coincidence interface of Mo(110) with Ti-terminated TiN(111), 14:13 surface unit cells, twist angle 0.8°, in-plane strain in TiN of 0.2% and -2.7% by RPBE (remark: not checked against measurements; an idealized interface) -> work of separation on the Mo side of the interface, with the Mo interfacial layer left behind 5.29 J/m²
coincidence interface of Mo(110) with Al-terminated α-Al2O3(0001), 11:4 surface unit cells, twist angle 7.1°, in-plane strain in Al2O3 of 2.4% and -3.9% by r²SCAN+rVV10 (remark: not checked against measurements; an idealized interface; the partner is strained, as a thick film wouldn't be; its electronic or magnetic state is unsure) -> work of separation on the Mo side of the interface, with the Mo interfacial layer left behind 6.51 J/m²